1. ordered Hf0.5Zr0.5STe0.5Se0.5 [P3m1], (4,4) superlattice: optB88-vdW (remark: doubtful: it includes the strain energy of another functional's geometry) ΔH_f -1.46 eV per atom
2. ZrSnSe4 [C2/m]: LDA (VWN) calculated band gap 0.00 eV